According to DFT (PBEsol), wurtzite ZnO has an energy of formation of -1.49 eV per atom. When it is measured, the formation enthalpy is -348 kJ/mol (298 K).

At the DFT-LDA level, HfZrO4 [Pc] (+1% uniaxial strain along [010]) shows a computed band gap of 3.84 eV.

At the r2SCAN meta-GGA level, BaSrZrPbO6 [Pmmm] (on the lattice of BaSrZrTiO6) shows a mean electron mass of 0.33 electron masses.

At the r2SCAN meta-GGA level, SnGe2SiO8 [Immm, orthorhombic] shows a computed band gap of 2.67 eV.

According to MACE-MPA-0 (machine-learned potential), Pt2Al3 [P-3m1, trigonal] has a volume of 16.2 Å³ per atom.

According to DFT (PBE), NbMoCr2N2 [P4mm, tetragonal] (remark: doubtful: the average over energy may be far from the value at the Fermi level itself, and can even change the other way) has a density of states within about 0.2 eV of the Fermi level of 0.428 states/eV per atom.

According to PBE+U, Li2MnSeO6 [Pnn2] has a volume of 9.6 Å³ per atom.

According to Stillinger-Weber (force field), HgCd2STe2 [P3m1] has a lowest optical phonon at the zone centre (negative if imaginary) of 39.65 cm⁻¹.